Q: What does r2SCAN give for TiSnS2Te2 in #156 (remark: doubtful: it includes the strain energy of another functional's geometry)?
A: The formation enthalpy is -0.67 eV atom⁻¹.